DFT results

Within r2SCAN, CsHF (C2/m) is found to have a calculated band gap of 6.26 eV.
Within AM05, Ga3AlMg2O8 (#166) is found to have a calculated smallest direct gap of 3.582 eV.
RhRuP (#216) was studied in r2SCAN, where its elastic constant C44 equals 33.89 GPa, its Poisson's ratio (Hill average) equals 0.371, its longitudinal speed of sound in a polycrystal equals 6.113 km/s, its transverse speed of sound in a polycrystal equals 2.765 km/s and its elastic Debye temperature equals 385.5 K.
Within PBEsol, Zn6TeS4Se (#8) is found to have a calculated band gap of 1.69 eV.
InNi5 (#189) was studied in SevenNet-0 (machine-learned potential), where its formation energy equals -0.04 eV/atom.
Zn2HgPbS4 (#160) was studied in PBEsol, where its volume equals 23.8 Å³/atom.
NaH2I (Pmmn) was studied in PBEsol (remark: doubtful: two programs disagree under PBEsol), where its volume equals 25.1 Å³/atom.
Within SevenNet-0 (machine-learned potential), antiperovskite AlGd3C ((001) biaxial strain, ε = -2.4%) is found to have an energy relative to the unstrained cell of 14.70 meV/atom and a mean in-plane stress, positive in tension of -4.351 GPa.
BaF2 (P63/mmc) was studied in HSE06+BSE, where its refractive index at 589 nm with excitons equals 1.717. Measurements on BaF2 (cubic, Fm-3m) find a refractive index of 1.4744 (single crystal, at 589 nm, 298 K).
Zr6CN5 (#155) (using the Nb6CN5 cell parameters) was studied in r2SCAN, where its resistivity at 300 K equals 51.4 μΩ cm.
Ga5ZnNb2 (#65) was studied in PBEsol, where its bulk modulus equals 139 GPa.
Within HSE06, MoCrTa4Ti4 (#2) is found to have a calculated band gap of 0.00 eV.
InTlCl3 (#146) was studied in PBEsol, where its lattice constant a equals 7.552 Å, its lattice constant c equals 18.91 Å, its density equals 4.540 g/cm³, its mean distance to the nearest neighbour equals 2.708 Å and its mean distance from Cl to its nearest neighbour equals 2.537 Å.
Within PBEsol, Sn2Be2P3Sb (#5) is found to have a volume of 21.3 Å³/atom.
AlGa3PAs3 (#160) (using the In3AlPAs3 cell parameters) was studied in HSE06, where its calculated smallest direct gap equals 0.535 eV.
Zn3Hg2Se2Te3 (#160) was studied in Stillinger-Weber (force field), where its elastic constant C44 equals 20.16 GPa, its Poisson's ratio (Hill average) equals 0.335, its longitudinal speed of sound in a polycrystal equals 3.469 km/s, its transverse speed of sound in a polycrystal equals 1.728 km/s and its elastic Debye temperature equals 190.0 K.